Computed values

| Compound | Space group | Functional | Bulk modulus [GPa] |
|---|---|---|---|
| Al<sub>2</sub>BPAs<sub>2</sub> | P3m1 | MACE-MPA-0 (machine-learned potential) | 85 |